Simulation summary

Formula; Symmetry; Case; Theory; Result
Ag2ZnSiS2Te2; C2, No. 5; -; DFT-PBEsol; "E_onset (α = 10 μm⁻¹) 2.021 eV; reflectivity at 589 nm 32.92 %; real part of the complex refractive index at 589 nm 3.592; 589 nm extinction coefficient 0.575; real part of the complex refractive index at 193 nm 1.744; 193 nm extinction coefficient 2.165"
Ag3HfF7; Cm, No. 8; -1.2% strain applied along the [100] axis; DFT (r2SCAN); theoretical E_g 1.9 eV
CoNi2Zn; P4mm, No. 99; -; PBEsol+DMFT; "largest long-lived d-shell local moment in the paramagnetic state 0.897 Bohr magnetons; highest instantaneous on-site magnetic moment of the d electrons 1.580 Bohr magnetons; quasiparticle mass enhancement factor m*/m_b 2.312"
IrCu2Ni; I4/mmm, No. 139; -; PET-OMat-S (machine-learned potential); bulk elastic modulus 192 GPa
HfCuIn; P-62m, No. 189; under biaxial strain of +1.5% in the (0001) plane, other dimensions fixed; PET-OMat-S (machine-learned potential); "E_strain 6.560 meV per atom; average in-plane normal stress (+ tensile, − compressive) 3.708 GPa"
Au3NbSeTe3; R3m, No. 160; -; DFT-PBEsol; lowest optical phonon frequency at Γ (imaginary shown as negative) 37.00 1/cm
Mo3Co4Ni5; P4/mmm, No. 123; -2.25% strain applied along the [110] axis; DFT (r2SCAN); mean atomic volume 11 Å^3/atom
La2CdZnBi2O2; P-4m2, No. 115; -; MACE-MPA-0 (machine-learned potential); formation energy from the elements -1.7 eV/atom
Rh2CoBi; I4/mmm, No. 139; all spins aligned parallel; PBEsol+SOC; "density of states N(E) averaged over approximately E_F ± 0.4 eV 0.865 states/eV per atom; largest on-site spin moment 1.635 Bohr magnetons; magnitude of the largest atomic orbital magnetic moment 0.098 Bohr magnetons"
BaIrIn2; Cmcm, No. 63; -; hybrid DFT (HSE06); theoretical E_g 0.0 eV
MnPt7; I4/mmm, No. 139; +1.5% strain applied along the [110] axis; LDA (VWN); net spin moment 0.5 Bohr magnetons per atom
Cu3NbS4; I-42m; -; DFT (r2SCAN); "elastic constant C33 106.4 GPa; elastic constant C44 24.91 GPa; VRH Poisson's ratio 0.388; longitudinal wave velocity of the polycrystalline aggregate 4.969 km s⁻¹; transverse elastic wave velocity in the polycrystal 2.130 km s⁻¹; Debye characteristic temperature from elastic data 270.1 K"
Sr2LuO3F; P4/nmm, No. 129; -; CAM-B3LYP; theoretical E_g 7.6 eV
C9H8BrNO2; P-1; at 8 GPa; r2SCAN+D4; harmonic average of the effective mass of holes over crystal directions 0.726 m_0
La2NiPtGa4Al8; I4/mmm, No. 139; -; r2SCAN+rVV10; mean atomic volume 18 Å^3/atom
CoPtNi2Al4; I4mm; -; hybrid DFT (HSE06); mean atomic volume 12 Å^3/atom